trigonal CdHg5Te6 [P31m]
functional: PET-OMAD-S (machine-learned potential)
heat of formation: -0.17 eV atom⁻¹

rhombohedral NbV2C2 [R-3m]
functional: DFT-PBEsol
heat of formation: -0.56 eV atom⁻¹

SrMgPt2Si2 [P-3m1]
functional: TM
remark: doubtful: it includes the strain energy of another functional's geometry
heat of formation: -0.80 eV atom⁻¹

L12 Fe3Pt
functional: PET-OMat-S (machine-learned potential)
heat of formation: -0.08 eV atom⁻¹